{"formula": "SnTi2Ba3O9", "sg": "P-3m1", "xc": "DFT (PBEsol)", "remark": "doubtful: two programs disagree under PBEsol", "εs": 158.9}
{"formula": "InGaSeTe", "sg": "P3m1", "xc": "rVV10", "mean atomic volume [Å³/atom]": 31.3}
{"formula": "PtKO6I", "sg": "P312", "case": "+1.5% biaxial strain in the (11-20) plane", "xc": "DFT (PBEsol)", "mean atomic volume [Å³/atom]": 15.9}
{"formula": "InSc6YN8", "sg": "Cmmm", "xc": "PET-MAD-S 1.6 (machine-learned potential)", "G_VRH [GPa]": 139.3, "aggregate Young's modulus Y (VRH) [GPa]": 334.2, "Poisson's ratio from the Hill-averaged bulk and shear moduli": 0.199, "longitudinal sound velocity vl (polycrystalline) [km/s]": 8.529, "transverse wave speed cT in a polycrystalline solid [km/s]": 5.227, "θD from elastic constants [K]": 752.1}